{"formula": "ordered InSbTe0.5S2.5", "sg": "Cm, No. 8", "xc": "r²SCAN+D3(BJ)", "formation energy from the elements [eV/atom]": -0.47}
{"formula": "TaWS4", "sg": "Pmmn, No. 59", "case": "freestanding sheet, 1 layer", "xc": "r²SCAN+D3(BJ)", "formation energy from the elements [eV/atom]": -1.04}
{"formula": "ordered AuBr0.5I0.5", "sg": "P42cm, No. 101", "xc": "PET-OMat-S+D3(BJ) (machine-learned potential)", "formation energy from the elements [eV/atom]": -0.21}
{"formula": "InSnTe", "sg": "R-3m, No. 166", "case": "freestanding sheet, 1 layer", "xc": "LDA+SOC", "remark": "doubtful: it includes the strain energy of another functional's geometry", "formation energy from the elements [eV/atom]": -0.12}
{"formula": "CaMg2Cu2", "sg": "Cmc21, No. 36", "xc": "DFT-PBEsol", "formation energy from the elements [eV/atom]": -0.07}
{"formula": "Ru2PdNi3GeSi2", "sg": "Amm2, No. 38", "xc": "PET-OMat-S (machine-learned potential)", "formation energy from the elements [eV/atom]": -0.43}
{"formula": "ordered Mg4Ag3Al0.5Ga0.5", "sg": "I4/mmm, No. 139", "xc": "DFT-r2SCAN", "formation energy from the elements [eV/atom]": -0.16}
{"formula": "Pt4B", "sg": "R-3m", "xc": "DFT-PBEsol", "formation energy from the elements [eV/atom]": -0.14}
{"formula": "Ge2Si2C", "sg": "Cm, No. 8", "xc": "DFT-PBEsol", "formation energy from the elements [eV/atom]": 0.27}
{"formula": "Ta3TiV6W2", "sg": "R3m", "xc": "PET-OMAD-S (machine-learned potential)", "formation energy from the elements [eV/atom]": -0.07}
{"formula": "ordered YCd0.5Mg0.25Zn0.25AsO", "sg": "I-42m, No. 121", "xc": "DFT-HSE06", "formation energy from the elements [eV/atom]": -1.95}
{"formula": "ordered ZrTa0.5Nb1.5N", "sg": "Imma, No. 74", "xc": "DFT-HSE06", "formation energy from the elements [eV/atom]": -0.91}
{"formula": "Zr2Ge", "sg": "P4/nmm, No. 129", "xc": "DFT-r2SCAN", "formation energy from the elements [eV/atom]": -0.74}
{"formula": "HfSn4SSe9", "sg": "Cm", "case": "sheet, 1 layer", "xc": "PET-MAD-S 1.6+D3(BJ) (machine-learned potential)", "formation energy from the elements [eV/atom]": -0.58}
{"formula": "Hf6CoPd2", "sg": "Amm2, No. 38", "xc": "DFT-HSE06", "remark": "doubtful: it includes the strain energy of another functional's geometry", "formation energy from the elements [eV/atom]": -0.31}
{"formula": "Pt3SnSeS7", "sg": "Cm", "xc": "r²SCAN+D3(BJ)", "formation energy from the elements [eV/atom]": -0.52}
{"formula": "W5As4", "sg": "I4/m, No. 87", "xc": "PET-MAD-S 1.6 (machine-learned potential)", "formation energy from the elements [eV/atom]": -0.03}
{"formula": "Co3Al4", "sg": "R-3m, No. 166", "xc": "DFT (LDA)", "remark": "doubtful: it includes the strain energy of another functional's geometry", "formation energy from the elements [eV/atom]": -0.54}
{"formula": "Zn3Cd3Sn5GeAs12", "sg": "P1, No. 1", "xc": "r²SCAN+rVV10", "remark": "doubtful: it includes the strain energy of another functional's geometry", "formation energy from the elements [eV/atom]": -0.19}
{"formula": "ordered AgAl0.75Ga0.25Se2", "sg": "P1, No. 1", "xc": "DFT-r2SCAN", "formation energy from the elements [eV/atom]": -0.69}
{"formula": "BeZn3Te3S", "sg": "R3m, No. 160", "xc": "SCAN+rVV10", "remark": "doubtful: the cell isn't fully relaxed", "formation energy from the elements [eV/atom]": -0.53}
{"formula": "Ga2SeSTe", "sg": "Cc, No. 9", "xc": "PET-MAD-S 1.6 (machine-learned potential)", "formation energy from the elements [eV/atom]": -0.68}
{"formula": "ordered In0.25Al0.625Ga0.125Te0.125Se0.375S0.5", "sg": "Cm, No. 8", "xc": "r²SCAN+D4", "remark": "doubtful: it includes the strain energy of another functional's geometry", "formation energy from the elements [eV/atom]": -0.77}
{"formula": "Ca3Cu6As3SbP2", "sg": "P31m", "xc": "DFT-r2SCAN", "formation energy from the elements [eV/atom]": -0.50}